r2SCAN predicts that AlN(101̄0) covered by MoB has an interface energy of 3.03 J/m².
r2SCAN gives Si(111) covered by Ca₅Si₃, with segregated P an interface energy of -0.14 J/m².